With HSE06+D3, we obtain for HgB2C8N8 in P-3m1 (at 0.5 GPa) an average electron effective mass of 1.28 mₑ.

With N12, we obtain for tetragonal Hf<sub>3</sub>VNi<sub>4</sub> intermetallic in P4/mmm, No. 123 an average volume per atom of 14.6 Å3/atom.